DFT results

DFT-r2SCAN predicts that T′-phase CuLa2O4 has a DOS near EF (about ±0.4 eV) of 0.141 states/eV per atom.
WC gives ScNi2Pt3 (space group Cmmm) a DOS near EF (about ±0.4 eV) of 0.964 states/eV per atom.
r²SCAN+SOC gives a Sn_Al center in hexagonal AlCu2Hf (space group P6_3/mmc, hexagonal) (substitution level 1/8) a DOS near EF (about ±0.4 eV) of 0.323 states/eV per atom.
DFT-PBEsol gives PdNiPtSi2 (space group Pmc21) a DOS near EF (about ±0.4 eV) of 0.186 states/eV per atom, a GH of 49.05 GPa, a Hill Young's modulus EH of 136.2 GPa, a highest zone-center phonon frequency of the computed cell of 431.0 cm⁻¹, a mixing energy relative to PdNi2Si2 and PdPt2Si2 in the P4/mbm structure of 20.23 meV atom⁻¹ and a VRH Poisson's ratio of 0.388.
DFT-r2SCAN predicts that hexagonal SrZn5 (space group P6/mmm, hexagonal) has a DOS near EF (about ±0.4 eV) of 0.361 states/eV per atom.
r²SCAN+D3(BJ)-ATM+SOC predicts that Cs substituting for K (8-fold site) in K3ZnF6 (space group I4/m) (1 in 9) has a DOS near EF (about ±0.4 eV) of 0.569 states/eV per atom.
DFT-PBEsol gives a neutral Ag vacancy (5-fold site) in Sr2Ag3InGa4 (space group P-4m2) (30-atom cell) a DOS near EF (about ±0.4 eV) of 0.480 states/eV per atom.
vdW-DF gives Y6RuSb2 (space group P-62m) a DOS near EF (about ±0.4 eV) of 1.035 states/eV per atom.